DFT results

Q: What does r²SCAN+rVV10 give for Sr2MgP2 in Cmc21 (at 600 K)?
A: The frequency at 50% cumulative lattice thermal conductivity for 100 nm grains is 55 cm-1 and the frequency at 90% cumulative lattice thermal conductivity for 100 nm grains is 197 cm-1.

Task: estimate the r²SCAN+rVV10 result for trigonal Mg$_{2}$Ga$_{2}$SeS$_{4}$ in P$\bar{3}$m1, #164 (T/K = 600).
Answer: frequency at 50% cumulative lattice thermal conductivity for 100 nm grains 83 cm-1 and frequency at 90% cumulative lattice thermal conductivity for 100 nm grains 133 cm-1

Task: estimate the r²SCAN+U result for CuMnTeO6 in P42nm (at 600 K).
Answer: frequency at 50% cumulative lattice thermal conductivity for 100 nm grains 113 cm-1 and frequency at 90% cumulative lattice thermal conductivity for 100 nm grains 253 cm-1

Q: What does r2SCAN give for SrCeN2 in R-3m (at 300 K)?
A: The frequency at 50% cumulative lattice thermal conductivity for 100 nm grains is 98 cm-1 and the frequency at 90% cumulative lattice thermal conductivity for 100 nm grains is 235 cm-1.

Task: estimate the r²SCAN+U result for orthorhombic Cr$_{2}$SnTeO$_{8}$ in Cmmm, #65 (T/K = 300).
Answer: frequency at 50% cumulative lattice thermal conductivity for 100 nm grains 141 cm-1 and frequency at 90% cumulative lattice thermal conductivity for 100 nm grains 302 cm-1

Q: What does r2SCAN give for Ca2GaAlO5 in Ima2 (at 300 K)?
A: The frequency at 50% cumulative lattice thermal conductivity for 100 nm grains is 91 cm-1 and the frequency at 90% cumulative lattice thermal conductivity for 100 nm grains is 440 cm-1.

Q: What does r2SCAN give for orthorhombic perovskite sodium metatantalate in Pnma, #62 (T/K = 300)?
A: The frequency at 50% cumulative lattice thermal conductivity for 100 nm grains is 95 cm-1 and the frequency at 90% cumulative lattice thermal conductivity for 100 nm grains is 351 cm-1.

Q: What does r²SCAN+U give for GaV2O5 in C2/c (at 300 K)?
A: The frequency at 50% cumulative lattice thermal conductivity for 100 nm grains is 106 cm-1 and the frequency at 90% cumulative lattice thermal conductivity for 100 nm grains is 285 cm-1.

Q: What does r2SCAN give for rosiaite (lead metaantimonate) (T/K = 600)?
A: The frequency at 50% cumulative lattice thermal conductivity for 100 nm grains is 121 cm-1 and the frequency at 90% cumulative lattice thermal conductivity for 100 nm grains is 331 cm-1.

Task: estimate the r2SCAN result for TlTaWO6 in Ima2 (at 300 K).
Answer: frequency at 50% cumulative lattice thermal conductivity for 100 nm grains 103 cm-1 and frequency at 90% cumulative lattice thermal conductivity for 100 nm grains 384 cm-1

Task: estimate the r²SCAN+rVV10 result for monoclinic CsGa$_{3}$S$_{5}$ in P2$_{1}$/c, #14 (T/K = 300).
Answer: frequency at 50% cumulative lattice thermal conductivity for 100 nm grains 32 cm-1 and frequency at 90% cumulative lattice thermal conductivity for 100 nm grains 149 cm-1

Q: What does r²SCAN+rVV10 give for triclinic ZnInGaSe$_{3}$S in P1, #1 (T/K = 300)?
A: The frequency at 50% cumulative lattice thermal conductivity for 100 nm grains is 46 cm-1 and the frequency at 90% cumulative lattice thermal conductivity for 100 nm grains is 80 cm-1.